DFT results

PW6B95-D3(BJ)//ωB97X-D3(BJ) gives the reactant complex of the gas-phase ligand exchange Pt(MeCp)(CH3)3 + AlCl3 → Pt(CH3)3Cl + Al(MeCp)Cl2 (multiplicity = 1) (remark: not checked against measurements) a H_rel (298 K, separated reactants as zero) of -74.8 kJ mol⁻¹.